First-principles data

r2SCAN+rVV10 gives HfO2 (polar orthorhombic, Pca2_1) with Sr on 3.12% of cation sites and O-site vacancies of which 1.56% of O sites are compensating and 3.12% uncompensated (stress-free, one Hf31SrO61 SQS, monodomain, 1 = long axis, 3 = polarization direction with fluorite as the nonpolar reference) (remark: not checked against measurements) a piezoelectric constant e33 of -1.54 C/m², a piezoelectric constant e31 of -1.33 C/m², a piezoelectric constant e32 of -1.41 C/m², a piezoelectric constant e15 of -0.21 C/m² and a piezoelectric constant e24 of 0.54 C/m².
HSE06 predicts that the polar orthorhombic Pca21 phase of ZrO2 in which aluminum replaces 12.5% of the cations, filling consecutive cation planes normal to c one at a time, and 3.12% of the oxygen atoms are removed for charge balance (cell and ions relaxed to zero stress, Zr28Al4O62 cell, single-domain state, 1 along the long axis, 3 along P measured from the fluorite phase) (remark: not checked against measurements; the polar phase is strongly distorted) has a piezoelectric constant e33 of -1.11 C/m², a piezoelectric constant e31 of -2.15 C/m², a piezoelectric constant e32 of -1.67 C/m², a piezoelectric constant e15 of -0.18 C/m² and a piezoelectric constant e24 of 0.85 C/m².
LDA gives polar orthorhombic (Pca21) Hf0.5Zr0.5O2 with Sc on 9.38% of the cation sites and V on 9.38% of the cation sites (stress-free, one quasi-random Hf13Zr13Sc3V3O64 cell, single domain, axis 1 the long one and 3 along the polarization as counted from fluorite) (remark: not checked against measurements; functionals disagree widely) a piezoelectric constant e33 of -1.63 C/m².
PBEsol predicts that Hf0.5Zr0.5O2:(Sr,W) in the polar Pca2₁ phase, on 6.25% and 6.25% of cation sites respectively (stress-free, one Hf14Zr14Sr2W2O64 SQS, monodomain, 1 = long axis, 3 = polarization direction with fluorite as the nonpolar reference) (remark: not checked against measurements) has a piezoelectric constant e33 of -1.62 C/m², a piezoelectric constant e31 of -2.03 C/m², a piezoelectric constant e32 of -1.63 C/m², a piezoelectric constant e15 of -0.26 C/m² and a piezoelectric constant e24 of 0.74 C/m².
HSE06 predicts that w-ZnS:Ca with Ca at 8.33% of cation sites (stress-free, Zn44Ca4S48 SQS supercell, one configuration, monodomain) (remark: not checked against measurements) has a piezoelectric constant e33 of 0.44 C/m², a piezoelectric constant e31 of -0.18 C/m², a piezoelectric constant e15 of -0.11 C/m² and a piezoelectric constant e31,f of a clamped film of -0.36 C/m².
r2SCAN predicts that cation–anion codoped Pca2₁ ZrO2 (Y on 6.25% of cation sites, Cl on 3.12% of anion sites) (stress-free, one Zr30Y2O62Cl2 SQS, monodomain, 1 = long axis, 3 = polarization direction with fluorite as the nonpolar reference) (remark: not checked against measurements) has a piezoelectric constant e33 of -1.86 C/m², a piezoelectric constant e31 of -2.09 C/m², a piezoelectric constant e32 of -2.13 C/m², a piezoelectric constant e15 of -0.33 C/m² and a piezoelectric constant e24 of 0.65 C/m².
LDA predicts that w-ZnS:Cd with Cd at 50% of cation sites (stress-free, Zn24Cd24S48 SQS supercell, one configuration, monodomain) (remark: not checked against measurements) has a piezoelectric constant e33 of 0.34 C/m², a piezoelectric constant e31 of -0.22 C/m², a piezoelectric constant e15 of -0.16 C/m² and a piezoelectric constant e31,f of a clamped film of -0.36 C/m².
LDA predicts that ZrO2 (polar orthorhombic, Pca2_1) with Mg on 3.12% of cation sites and O-site vacancies of which 1.56% of O sites are compensating and 3.12% uncompensated (stress-free, one Zr31MgO61 SQS, monodomain, 1 = long axis, 3 = polarization direction with fluorite as the nonpolar reference) (remark: not checked against measurements; functionals disagree widely) has a piezoelectric constant e33 of -1.81 C/m².
r2SCAN gives wurtzite GaN with Ca on 25% of the cation sites and Nb on 12.5% of the cation sites (stress-free, one quasi-random Ga30Ca12Nb6N48 cell, single domain) (remark: not checked against measurements; functionals disagree widely) a piezoelectric constant e33 of -0.07 C/m².
PBEsol predicts that polar orthorhombic (Pca21) ZrO2 with Tb on 12.5% of the cation sites and compensating vacancies on 3.12% of the O sites (stress-free, one quasi-random Zr28Tb4O62 cell, single domain, axis 1 the long one and 3 along the polarization as counted from fluorite) (remark: not checked against measurements; a more distorted form of the stress-free polar phase is lower) has a piezoelectric constant e33 of -1.03 C/m², a piezoelectric constant e31 of -0.23 C/m², a piezoelectric constant e32 of -1.11 C/m², a piezoelectric constant e15 of 0.03 C/m² and a piezoelectric constant e24 of 0.84 C/m².
r2SCAN+rVV10 predicts that wurtzite GaN alloyed with Be and Zr at 4.17% and 4.17% of the cation sites, respectively (stress-free, Ga44Be2Zr2N48 SQS supercell, one configuration, monodomain) (remark: not checked against measurements) has a piezoelectric constant e33 of 0.87 C/m², a piezoelectric constant e31 of -0.43 C/m², a piezoelectric constant e15 of -0.29 C/m² and a piezoelectric constant e31,f of a clamped film of -0.67 C/m².
HSE06 gives the polar Pca2₁ phase of Hf0.25Zr0.75O2 with 12.5 cat.% La and compensating vacancies on 3.12% of O sites (stress-free, one Zr21Hf7La4O62 SQS, monodomain, 1 = long axis, 3 = polarization direction with fluorite as the nonpolar reference) (remark: not checked against measurements; the polar phase is strongly distorted) a piezoelectric constant e33 of -0.58 C/m², a piezoelectric constant e31 of -0.86 C/m², a piezoelectric constant e32 of -0.87 C/m², a piezoelectric constant e15 of -0.03 C/m² and a piezoelectric constant e24 of 0.58 C/m².
PBEsol gives Hf0.5Zr0.5O2:(Ba,W) in the polar Pca2₁ phase, on 3.12% and 3.12% of cation sites respectively (stress-free, one Hf15Zr15BaWO64 SQS, monodomain, 1 = long axis, 3 = polarization direction with fluorite as the nonpolar reference) (remark: not checked against measurements) a piezoelectric constant e33 of -1.70 C/m², a piezoelectric constant e31 of -2.35 C/m², a piezoelectric constant e32 of -1.67 C/m², a piezoelectric constant e15 of -0.31 C/m² and a piezoelectric constant e24 of 0.77 C/m².